formula; space group; system; method; result
CoCu2Al2; Imm2; -; DFT-r2SCAN; mean density of states in a window of roughly ±0.2 eV centred on E_F 0.420 states/eV per atom
PdSi; Pmmn; -; DFT-PBEsol; "mean density of states in a window of roughly ±0.2 eV centred on E_F 0.247 states/eV per atom; Fermi-surface average of v_F 7.246 10⁵ m/s; Hill-averaged shear modulus G_H 53.51 GPa; isotropic Young's modulus in the Voigt–Reuss–Hill (VRH) scheme 145.7 GPa; ν_VRH 0.361; speed of sound (longitudinal, polycrystalline) 5.552 km/s"
Y2TeSe; R-3m; -; DFT-r2SCAN; mean density of states in a window of roughly ±0.2 eV centred on E_F 0.398 states/eV per atom
Ru2NbVN4; Cm; +2.4% (001) biaxial strain, out-of-plane dimension fixed; rev-vdW-DF2; mean density of states in a window of roughly ±0.2 eV centred on E_F 0.569 states/eV per atom
Ta3NbRu4; Pmmm; at 1.5 GPa; DFT-r2SCAN; mean density of states in a window of roughly ±0.2 eV centred on E_F 0.793 states/eV per atom
Sn2GePb; Pmm2; -; DFT-r2SCAN; mean density of states in a window of roughly ±0.2 eV centred on E_F 0.101 states/eV per atom
InSb; P4/mmm; -; DFT (LDA); "mean density of states in a window of roughly ±0.2 eV centred on E_F 0.502 states/eV per atom; Fermi-surface average of v_F 9.789 10⁵ m/s"
Ag4CuNiSn2; Pm; -3.6% biaxial strain in the (001) plane; DFT-r2SCAN; mean density of states in a window of roughly ±0.2 eV centred on E_F 0.358 states/eV per atom
Hf2Pd3AlCl2; I-4m2; -; optB88-vdW; mean density of states in a window of roughly ±0.2 eV centred on E_F 0.445 states/eV per atom
MoTaS4; P-6m2; -; DFT-PBE; mean density of states in a window of roughly ±0.2 eV centred on E_F 0.389 states/eV per atom
LaGaAs; I-4m2; ε_biax = -1% in the (100) plane; PBE+D3(BJ); "mean density of states in a window of roughly ±0.2 eV centred on E_F 0.289 states/eV per atom; elastic strain energy 0.955 meV per atom; mean in-plane normal stress in the tension-positive convention -0.810 GPa"
MgAgB2; P-6m2; at 6 GPa; DFT-PBE; "mean density of states in a window of roughly ±0.2 eV centred on E_F 0.285 states/eV per atom; Fermi-surface average of v_F 7.791 10⁵ m/s"